{"compound": "BeCd3Se6Sn2", "space_group": "#156", "method": "hybrid DFT (HSE06)", "computed Eg^dir [eV]": 1.033, "hole effective mass (harmonic mean over directions) [mₑ]": 0.445}
{"compound": "ordered Sc0.25Al0.75N", "space_group": "#160", "system": "cell parameters taken from GaAl3N4", "method": "TASK", "computed Eg^dir [eV]": 4.358}
{"compound": "chalcopyrite Sb2SnZn", "system": "ε_[100] = +3%, uniaxial", "method": "HISS", "computed Eg^dir [eV]": 0.753, "strain-induced change in total energy [meV per atom]": 4.913, "applied uniaxial stress (σ > 0 for tension) [GPa]": 1.723, "measured": "unstrained Sb2SnZn (chalcopyrite, I-42d): band gap = 0.4 eV (298 K)"}
{"compound": "6H-SZn", "space_group": "#186", "system": "ε_[11-20] = -1.5%, uniaxial", "method": "MN12-SX", "remark": "doubtful: the result may owe much to the strain of another method's geometry", "computed Eg^dir [eV]": 3.101, "measured": "unstrained SZn (6H, P63mc): band gap = 3.84 eV"}
{"compound": "Ca2S4Si", "space_group": "#11", "method": "DD-r2SCANH", "computed Eg^dir [eV]": 4.514}
{"compound": "CH3N3O2S", "space_group": "#2", "system": "+3% [001] uniaxial strain, lateral dimensions fixed", "method": "DD-r2SCANH", "computed Eg^dir [eV]": 8.434}
{"compound": "Ag2ZnSiTe4", "space_group": "I-4", "system": "on the lattice of Na2ZnSiTe4", "method": "DFT (r2SCAN)", "computed Eg^dir [eV]": 0.609}
{"compound": "Al2As3B4PSb2", "space_group": "#8", "system": "ε_[010] = +3%, uniaxial", "method": "hybrid DFT (HSE06)", "computed Eg^dir [eV]": 0.986, "hole effective mass (harmonic mean over directions) [mₑ]": 0.261, "strain-induced change in total energy [meV per atom]": 8.941, "applied uniaxial stress (σ > 0 for tension) [GPa]": 5.257}